First-principles data

* Hf₂CuH₂ (#139), in the unit cell of Hf₂PdH₂: DFT-HSE06 computed electronic band gap 0.00 eV
* Bi2ScAlO6 (R3), +1.5% biaxial strain in the (0001) plane: DFT (LDA) V/N 12.1 Å^3/atom
* CsYSeTe (#160): DFT (LDA) reciprocal of the direction-averaged inverse hole effective mass 0.373 m₀
* Ni₄InAl₃ (#123): PET-OMat-S (machine-learned potential) lowest optical phonon frequency at Γ (imaginary shown as negative) 86.75 1/cm
* PdGe₂TeS₄Se (#1): rVV10 (remark: without LO-TO splitting) ω_max(Γ) 303 1/cm
* Ga₅AlN₂P₄ (#156): PET-OMat-S (machine-learned potential) compression modulus 88 GPa
* YCo₂Ag (#123): DFT (LDA) DOS within ~0.2 eV of E_F 1.173 states/eV per atom, mean Fermi speed 2.119 10⁵ m/s, spin polarization around the Fermi energy -81.37 %, largest atomic spin magnetic moment 0.860 μB
* SrPdFeGe₂ (#22): DFT-PBEsol V/N 18.5 Å^3/atom